Computed values

K$_2$HfCl$_2$F$_4$ [C2/m] | r2SCAN meta-GGA | EFG tensor eigenvalue V$_{zz}$ for F: 2.69 ×10²¹ V/m² | quadrupole asymmetry parameter for fluorine: 0.80